compound & space group & system & method & remark & result \\
\hline
gas-phase silylation Rh(acac)(cod) + Si2H6 → Rh(SiH3)(cod) + SiH3OC(CH3)(CHC(CH3)(O)) & - & acac: acetylacetonate, cod: 1,5-cyclooctadiene & PBE0-D3(BJ)//ωB97X-D3(BJ) & not checked against measurements; a far lower saddle may exist & enthalpy change at 298 K from the separated reactants to the singlet activated complex of step 2 of 2 41.4 kJ mol⁻¹ \\
bilayer of H-WSTe (Te-W-S from the bottom) on WSe2 midway between AbA BcB and AbA CaC stacking & - & sites lettered from the bottom, anions in capitals, strained to a common lattice & optB86b-vdW & not checked against measurements & out-of-plane potential difference (top minus bottom, in vacuum) -1313.7 mV \\
CaRh2Ge2 & I4/mmm & r2SCAN structure & r2SCAN + Boltzmann transport with a constant relaxation time & this method missed its lab check on Hall coefficients for a constant mean free path; the mean Hall coefficient's sign depends on the scattering that is assumed & normal Hall coefficient at 295 K (low field along a, negative for n-type conduction) 4.03 ×10⁻¹⁰ m³/C; low-field ordinary Hall coefficient R_H at 295 K for B ∥ c -0.542 ×10⁻¹⁰ m³/C; directional mean of the ordinary Hall coefficient for ω_cτ ≪ 1 at 295 K (R_H < 0 for electrons) 2.50 ×10⁻¹⁰ m³/C \\
amorphous hydrogenated silicon with 10 at.% hydrogen content (simulated as H₁₂Si₁₀₈) & - & reaction Si-H + H2O → Si-OH + H2 of one molecule with one Si-H bond, at one 1.5 Å bond picked for a low transition state, with the attacked Si bonded to H at 1.50, Si at 2.30, Si at 2.32 and Si at 2.32 Å, and the leaving H to 1 Si, with the molecule beside it, before it reacts & r2SCAN+rVV10 & a learned potential made the glass & attacked-Si Bader charge 0.76 e; Bader charge of the leaving hydrogen -0.64 e; Bader charge of the oxygen from the molecule -1.25 e; Bader charge of the transferred hydrogen 0.61 e \\
Pt/Ag(111) (single adatom) & - & - & DFT-PBEsol & the same calculation in r2SCAN+rVV10 missed its lab check on barriers & E_d (hopping, easiest direction) 0.059 eV \\
amorphous Ga-Zn-O with Ga:Zn = 1:1 & - & interstitial H (charge 0; as H on metal; nearest metals Zn at 1.7 Å, Zn at 2.4 Å, Ga at 2.6 Å, Zn at 2.9 Å and Ga at 3.0 Å) & DFT (r2SCAN) & not checked against measurements; a learned potential made the glass; this form is never the stable one in HSE06 & second-moment width √M_2 of the full In, Ga and H ESR hyperfine envelope 16.3 mT; overall ESR hyperfine broadening from In, Ga and H nuclei (standard deviation σ, single dominant nucleus excluded) 1.2 mT; normalized participation ratio of the spin density (~160-atom cell) 0.037 \\
cubic SiC (3C, F-43m) with 3.12% of the silicon atoms replaced by tellurium (1.5×10²¹ cm⁻³) & - & periodic array of neutral dopants, at the undoped r2SCAN lattice, site symmetry -43m, no spin-orbit coupling & TASK on r2SCAN geometries & the same calculation in HSE06 missed its lab check; another form is close in energy, and other methods may prefer it & calculated carrier-induced bandgap shift at matched electron density (undoped host, uniform neutralising background) -0.087 eV; electron optical mass in the jellium-doped pure host at equal carrier density 0.382 m_e; intraband plasma frequency of the pure host at equal electron doping with a homogeneous neutralizing background 3.30 eV \\
reaction Ni(iPr-amd)2* → Ni(CH3CH(CH3)NC(CH3)NC(CH3)CH3)(iPr-amd)* + H* on Ni-terminated δ-Ni2Si(100) (axes b < a < c) & - & iPr-amd: N,N'-diisopropylacetamidinate & r2SCAN+rVV10//rev-vdW-DF2 & this method puts whole depositions too far uphill & ΔE of reaction with adsorbates at infinite separation -0.74 eV \\